Within DFT-PBEsol, ordered MgS0.5Se0.5 (11-20) (space group No. 166) (film thickness 3.8 Å) is found to have a calculated band gap of 1.89 eV.
Within DFT-PBEsol, GaAlSeS2 (space group Cm) is found to have a calculated band gap of 1.05 eV.
BeCd4Se2Te3 (space group No. 8) was studied in DFT-r2SCAN, where its calculated band gap equals 1.09 eV.
rock-salt MgSe (space group No. 225) was studied in DFT-r2SCAN, where its calculated band gap equals 2.45 eV. In the lab, MgSe (zinc blende, F-43m) shows a band gap of 4.05 eV (300 K).
Within HSE06@PBE, tetragonal BiOBr (space group No. 129) is found to have a calculated band gap of 3.04 eV. As measured, it has a band gap of 2.75 eV.
YSc2AlN4 (space group R3m) was studied in DFT (LDA) (remark: doubtful: the gap is so narrow that the bands may be crossed or inverted), where its calculated band gap equals 0.04 eV.
Within DFT-HSE06, a (11-20)-oriented slab of ScYN2 (slab thickness of about 8 Å) is found to have a calculated band gap of 1.90 eV.
Within r²SCAN+D3(BJ), a 2D slab of BiSbSe3 (space group No. 160) (1L nanosheet) is found to have a calculated band gap of 0.99 eV.